Calculated properties

According to rev-vdW-DF2, solid Al2(NEt2)2(tBu)Cl3 (molecular crystal, space group P21/c, 4 formula units per primitive cell, hypothetical packing copied from the Ga analogue) has a shortest intermolecular Al-C contact of 4.31 Å.